DFT results

formula	space group	method	mean density of states in a window of roughly ±0.2 eV centred on E_F [states/eV per atom]
Ca6Cd2N	Fm-3m, no. 225	LDA (VWN)	0.878